When MgNiO$_{7}$P$_{2}$ in P1 is calculated with HSE06 hybrid DFT, the calculated band gap is 4.97 eV.

When Cu3Ge2Si3P6 in I-43m is calculated with HSE06 hybrid DFT, the calculated band gap is 0.98 eV.

In the lab, FeB (Pnma) shows a band gap of 0 eV (a metal, no gap). When beta-FeB in Pnma is calculated with r2SCAN meta-GGA, the calculated band gap is 0.00 eV.

We ran r²SCANh on BiF$_{16}$KO$_{4}$Ta$_{4}$ in Pnn2 and found that its calculated band gap is 5.88 eV.

When C$_{3}$Cl$_{2}$Li$_{6}$ in Pbca is calculated with HSE06 hybrid DFT, the calculated band gap is 3.47 eV.

We ran HSE06 hybrid DFT on Lu$_{4}$Pt$_{3}$N$_{4}$ (lutetium platinum nitride) in P$\bar{4}$3m (remark: without spin-orbit coupling) and found that its calculated band gap is 0.00 eV.

We ran HSE06 hybrid DFT on Ba$_{3}$LaLu$_{2}$O$_{9}$Sc in I4mm and found that its calculated band gap is 3.73 eV.

When Al$_{2}$BGaO$_{6}$ in Pna2$_{1}$ is calculated with r2SCAN meta-GGA, the calculated band gap is 5.20 eV.